Calculations on a surface Ga atom (bonded to 3 N, and to C of the adsorbate; 0.1 Å above the adsorbate-free surface's top heavy atom) beside intact adsorbed AlMe3 on clean (10-10)-oriented GaN surface (coverage 1.01 per nm²) with HSE06 ΔSCF on r2SCAN+rVV10 geometries (remark: its lab check passed, but had no case like this; partly dissociated, with a bond stretched by over 18%; its calibration, in a metal, may not carry over; at best metastable, as a reacted form is lower) yield a Ga 2p3/2 binding energy (referenced to the vacuum level of the adsorbate-free surface, calibrated to one measured line) of 1121.28 eV.

Calculations on a surface Ga atom (bonded to H and 3 O; 0.1 Å above the adsorbate-free surface's top heavy atom) beside reacted GeH4 (split into GeH3 (on O) and H (on Ga)) on bare (010) face of beta-Ga2O3 (coverage 0.73 per nm²) with HSE06 ΔSCF on r2SCAN+rVV10 geometries (remark: its lab check passed, but had no case like this; the surface is metastable, as it has a lower form; its calibration, in a metal, may not carry over; other products may be lower) yield a Ga 2p3/2 binding energy (referenced to the vacuum level of the adsorbate-free surface, calibrated to one measured line) of 1123.09 eV.

Calculations on a Ga atom (in Cl2Ga; bonded to 2 Cl, and to 2 O of the surface) of the adsorbed product of the step O-H* + GaCl3 → O-GaCl2* + HCl on hydroxylated w-ZnO(0001) with a bridging OH coverage of 5.6 nm⁻² (coverage 0.92 per nm²) with r2SCAN ΔSCF on r2SCAN+rVV10 geometries (remark: its lab check passed, but had no case like this; the slab has an unscreened polarization field; the slab's own field lowers the top's lines by roughly 0.2 eV against the substrate's; its calibration, in a metal, may not carry over; the product may have lower forms) yield a Ga 2p3/2 binding energy (referenced to the vacuum level of the adsorbate-free surface, calibrated to one measured line) of 1121.13 eV.

Calculations on a surface Ga atom (bonded to 3 As, and to O of the adsorbate; 0.5 Å below the adsorbate-free surface's top heavy atom) beside intact adsorbed O3 on clean (110)-oriented In0.5Ga0.5As surface (coverage 0.69 per nm²) with r2SCAN ΔSCF on r2SCAN+rVV10 geometries (remark: its lab check passed, but had no case like this; the alloy is an ordered stand-in; its calibration, in a metal, may not carry over; at best metastable, as a reacted form is lower) yield a Ga 2p3/2 binding energy (referenced to the vacuum level of the adsorbate-free surface, calibrated to one measured line) of 1121.29 eV.

Calculations on a surface Ga atom (bonded to 3 As, and to O of the adsorbate; 0.5 Å below the adsorbate-free surface's top heavy atom; one of 2 alike) beside intact adsorbed Si(OEt)4 on clean (110)-oriented GaAs surface (coverage 0.74 per nm²) with HSE06 ΔSCF on r2SCAN+rVV10 geometries (remark: its lab check passed, but had no case like this; its calibration, in a metal, may not carry over) yield a Ga 2p3/2 binding energy (referenced to the vacuum level of the adsorbate-free surface, calibrated to one measured line) of 1122.12 eV.

With r2SCAN ΔSCF on r2SCAN+rVV10 geometries, we obtain for a surface Ga atom (bonded to 3 O, and to N of the adsorbate; 1.1 Å below the adsorbate-free surface's top heavy atom) beside the adsorbed product of the step O-Hf(NEtMe)3* + H2O → O-Hf(NEtMe)2(OH)* + HNEtMe (earlier: Hf(NEtMe)4 binds at O-H and loses NEtMe as HNEtMe) on amorphous InGaZnO4 surface with OH at an areal density of 6.9 nm⁻² (coverage 0.86 per nm²) (remark: its lab check passed, but had no case like this; one small patch, and a learned potential made the glass; the surface is metastable, as it has a lower form; its calibration, in a metal, may not carry over; the product may have lower forms) a Ga 2p3/2 binding energy (referenced to the vacuum level of the adsorbate-free surface, calibrated to one measured line) of 1121.91 eV.

Calculations on a Ga atom (in C2H6Ga; bonded to 2 C, and to 2 O of the surface) of the adsorbed product of the step O-H* + GaMe3 → O-GaMe2* + CH4 on OH/H-terminated Si(100)-(2×1) (one of each per dimer, all OH on the same side of the dimer row) (coverage 0.85 per nm²) with PBEsol ΔSCF on r2SCAN+rVV10 geometries (remark: its lab check passed, but had no case like this; the surface is metastable, as it has a lower form; its calibration, in a metal, may not carry over; the product may have lower forms) yield a Ga 2p3/2 binding energy (referenced to the vacuum level of the adsorbate-free surface, calibrated to one measured line) of 1121.71 eV.

Calculations on a Ga atom (in CH3Ga; bonded to C, and to 3 Pt of the surface) of reacted GaMe3 (split into CH3Ga (on Pt) and 2 × CH3 (on Pt)) on uncovered (111) face of platinum (coverage 0.94 per nm²) with RPBE ΔSCF on r2SCAN+rVV10 geometries (remark: its lab check passed, but had no case like this; its calibration, in a metal, may not carry over; other products may be lower) yield a Ga 2p3/2 core-level binding energy relative to EF (calibrated against one experimental peak) of 1116.28 eV.